Simulation summary

Within DFT-PBEsol, Fe5Ni6Si (C2/m) is found to have a density of states within about 0.4 eV of the Fermi energy of 0.841 states/eV per atom, a near-EF spin polarization of -29.41 % and a maximum local spin moment of 2.440 Bohr magnetons. Ta₂W₃Pb (Cmmm, #65) was studied in PET-OMAD-S (machine-learned potential), where its formation enthalpy equals 0.44 eV/atom. Ti₆VAl₅ (P2/m, #10) was studied in WC (remark: doubtful: it includes the strain energy of another functional's geometry), where its formation enthalpy equals -0.34 eV/atom. Within PET-MAD-S 1.6 (machine-learned potential), Ag₅Sn₂ (P-1, #2) is found to have a formation enthalpy of 0.06 eV/atom. Within PET-OMat-S (machine-learned potential), Mg₃ZnSTe₃ (R3m, #160) is found to have a C44 of 12.55 GPa, a Voigt-Reuss-Hill Poisson ratio ν_VRH of 0.326, a longitudinal sound speed in the polycrystalline material of 3.955 km s⁻¹, a polycrystalline transverse sound velocity of 2.011 km s⁻¹ and a Debye characteristic temperature from elastic data of 215.4 K. CuAlO₂ (C2, #5) was studied in hybrid DFT (HSE06), where its calculated band-gap energy equals 1.81 eV. Within PET-MAD-S 1.6 (machine-learned potential), CsRbNa₂SeS (C2, #5) is found to have a V/N of 30.6 Å³/atom. Within DFT (LDA), a sheet of Ge2Bi2Se5 is found to have an electron band mass of 0.11 m₀. Within PET-OMat-S (machine-learned potential), Cr₆In₆P₂N (C2/m, #12) (remark: without LO-TO splitting) is found to have a highest Γ-point phonon frequency of 513 cm-1. Within PET-OMat-S (machine-learned potential), Co₂Sb₃ (R-3c, #167) is found to have an isotropic shear modulus μ (Hill approximation) of 42.83 GPa, a Young's modulus (Voigt–Reuss–Hill average) of 111.9 GPa, a C11 of 148.4 GPa, a C12 of 77.25 GPa, a C13 of 72.86 GPa and a C33 of 129.0 GPa. In the lab, PbMoO4 (wulfenite, I41/a) shows a formation enthalpy of -1051.9 kJ/mol (298.15 K). Within hybrid DFT (HSE06), PbMoO₄ (I4₁/amd, #141) is found to have a formation enthalpy of -1.81 eV/atom. RuB (P-6m2, #187) (-1.6% uniaxial strain along [11-20]) was studied in hybrid DFT (HSE06), where its density of states within about 0.2 eV of the Fermi energy equals 0.186 states/eV per atom and its ⟨vF⟩ equals 9.607 10⁵ m/s. Within MS-B86bl, Sr2Mn2CP2 (C2/m) is found to have a density of states within about 0.2 eV of the Fermi energy of 0.633 states/eV per atom. In3GaAl2Sb5P (Cm) (on the lattice of In3GaAl2As5P) was studied in DFT (r2SCAN), where its average distance from each atom to its closest neighbor equals 2.457 Å and its ⟨d⟩ from the Sb site to its 4 NNs equals 2.573 Å. chalcopyrite CuGaSe₂ (I-42d, #122) (+1.6% biaxial strain in the (110) plane) was studied in DFT (r2SCAN), where its median energy of optical excitations equals 4.042 eV, its strain energy equals 4.466 meV atom⁻¹ and its average of the two in-plane principal stresses (tension taken as positive) equals 2.058 GPa. Within N12, ScTiP₂ (R-3m, #166) is found to have a softest optical mode frequency at q = 0 (negative if unstable) of 227.8 cm-1.